We ran r²SCAN on MnGa2Se2S2 (P1) (300 K) and found that its size of cubic forces relative to harmonic forces in per cent for classical thermal motion is 19, its percentage of the inverse lifetime of heat-carrying phonons due to four-phonon collisions is 8 and its percentage contribution of tunneling to thermal conductivity is 1.